[PET-OMat-S (machine-learned potential)] YIr₂GeP in I4mm, No. 107: c44 = 55.18 GPa, ν (Hill average) = 0.299, polycrystalline P-wave velocity = 4.732 km s⁻¹, isotropic aggregate VS = 2.534 km s⁻¹, Debye temperature derived from elastic moduli = 328.5 K